{"formula": "K2NiF4-type strontium orthostannate", "sg": "I4/mmm", "xc": "r2SCAN", "ΔE(VB1–VB2) [eV]": 0.26}
{"formula": "LaH₂I", "sg": "R3̄m", "xc": "r2SCAN+rVV10", "ΔE(VB1–VB2) [eV]": 0.42}
{"formula": "K2NiF4-type potassium tetrafluorozincate", "xc": "r2SCAN", "ΔE(VB1–VB2) [eV]": 0.20}
{"formula": "InZnNaCl₆", "sg": "P3̄1c", "xc": "r2SCAN+rVV10", "ΔE(VB1–VB2) [eV]": 0.00}
{"formula": "CsZnScTe2Se", "sg": "Cmcm", "xc": "r2SCAN+rVV10", "ΔE(VB1–VB2) [eV]": 0.10}
{"formula": "gratonite Pb₉As₄S₁₅", "xc": "r2SCAN+rVV10", "ΔE(VB1–VB2) [eV]": 0.00}
{"formula": "ScRb₄SbCl₁₂", "sg": "P4/mmm", "xc": "r2SCAN+rVV10", "ΔE(VB1–VB2) [eV]": 0.11}
{"formula": "Na3Bi", "sg": "P-3c1", "xc": "r2SCAN+rVV10", "ΔE(VB1–VB2) [eV]": 0.00}
{"formula": "Ni₃ZnO₇", "sg": "R3̄", "xc": "r2SCAN+U", "ΔE(VB1–VB2) [eV]": 0.00}
{"formula": "SnCdAg₂Se₂S₂", "sg": "C2", "xc": "r2SCAN+rVV10", "ΔE(VB1–VB2) [eV]": 0.01}
{"formula": "Sn₂SiSe₄", "sg": "Cm", "xc": "r2SCAN+rVV10", "ΔE(VB1–VB2) [eV]": 1.24}
{"formula": "Au₄Cs₅Br", "sg": "Immm", "xc": "r2SCAN", "ΔE(VB1–VB2) [eV]": 0.04}
{"formula": "PdSrF₆", "sg": "R3̄", "xc": "r2SCAN", "ΔE(VB1–VB2) [eV]": 0.03}
{"formula": "MgBaSbF₇", "sg": "P2₁/c", "xc": "r2SCAN", "ΔE(VB1–VB2) [eV]": 0.00}
{"formula": "ScCuBaSe₃", "sg": "Cmcm", "xc": "r2SCAN", "ΔE(VB1–VB2) [eV]": 0.05}
{"formula": "Mg₄RbAsP₂", "sg": "P4/mmm", "xc": "r2SCAN+rVV10", "ΔE(VB1–VB2) [eV]": 0.16}
{"formula": "BaSeF", "sg": "C2/m", "xc": "r2SCAN+rVV10", "ΔE(VB1–VB2) [eV]": 0.26}
{"formula": "Cs3TlCe2Te6", "sg": "C2/m", "xc": "r2SCAN+rVV10", "ΔE(VB1–VB2) [eV]": 0.36}
{"formula": "C₂H₁₂N₂O₇P₂", "sg": "P1̄", "xc": "r2SCAN+rVV10", "ΔE(VB1–VB2) [eV]": 0.00}
{"formula": "PtK₂TeSe", "sg": "Imm2", "xc": "r2SCAN+rVV10", "ΔE(VB1–VB2) [eV]": 0.28}
{"formula": "Nd₂H₂SeS", "sg": "P3̄m1", "xc": "r2SCAN", "ΔE(VB1–VB2) [eV]": 0.24}
{"formula": "IrAgS₂", "sg": "R3̄m", "xc": "r2SCAN", "ΔE(VB1–VB2) [eV]": 0.29}
{"formula": "LaAtCl2", "sg": "P21/m", "xc": "r2SCAN+rVV10", "ΔE(VB1–VB2) [eV]": 0.10}
{"formula": "LaBaAs₂Se₆", "sg": "P2₁/c", "xc": "r2SCAN+rVV10", "ΔE(VB1–VB2) [eV]": 0.00}
{"formula": "PtCu₂Cl₆", "sg": "R3̄", "xc": "r2SCAN+rVV10", "ΔE(VB1–VB2) [eV]": 0.00}
{"formula": "C10H10ClFN2OS", "sg": "P-1", "xc": "r2SCAN+rVV10", "ΔE(VB1–VB2) [eV]": 0.00}
{"formula": "RbC₂AsO₆", "sg": "C2/c", "xc": "r2SCAN", "ΔE(VB1–VB2) [eV]": 0.00}
{"formula": "CuNaKBr₃", "sg": "P2₁/m", "xc": "r2SCAN+rVV10", "ΔE(VB1–VB2) [eV]": 0.07}
{"formula": "BaAl2Te4", "sg": "I422", "xc": "r2SCAN+rVV10", "ΔE(VB1–VB2) [eV]": 0.00}
{"formula": "Rb2NbS3", "sg": "P-1", "xc": "r2SCAN+rVV10", "ΔE(VB1–VB2) [eV]": 1.58}
{"formula": "SrCdSe₂O₆", "sg": "P2₁/c", "xc": "r2SCAN", "ΔE(VB1–VB2) [eV]": 0.00}
{"formula": "Li₂KSbI₆", "sg": "R3̄", "xc": "r2SCAN+rVV10", "ΔE(VB1–VB2) [eV]": 0.33}